Simulation summary

wurtzite-phase ZnO(0001) ALD starting surface with 5.6 bridging hydroxyls (OH) per nm², reaction O-GaCl2* + H2O → O-GaCl(OH)* + HCl (co-reactant's ligand exchange; following O-H* + GaCl3 → O-GaCl2* + HCl; the grafted Ga is bonded to one O and one OH of the surface), 1.08 nm² cell
functional: rev-vdW-DF2//r2SCAN+rVV10
remark: r2SCAN+rVV10 missed its lab check on barriers; the barrier may be largely the molecule's release from another site; the path ends above the lowest product, and the step's own rise may be far lower; the polar slab has an unscreened field; the products lie above the transition state; the reference surface relaxed to a lower form; the saddle covers only part of the step
effective energy barrier including the desorption step (largest climb from any state to any later state): 2.95 eV